Calculated properties

When a normal Si-Si bond near the interface between nitrided SiO2 and Si(001) (1.1 Å deep in the Si from interface 2, site with 1 O and 3 Si bonds) is calculated with DFT-HSE06 (remark: one site in one model), the shortest distance across the site, Si-Si (charge state 0) is 2.34 Å.